According to ωB97M-V/SMD//B3LYP-D4 with no outer waters, the aqueous species Fe(C6H4O2)3³⁻ (octahedral, sextet, ligand bound by 6 phenolic O; ligand, in any protonation state: catecholate) has an intrinsic atomic orbital charge on Fe of 1.83 e, a mean intrinsic atomic orbital charge per catecholate ligand of -1.61 e and a spin population on Fe of 4.26.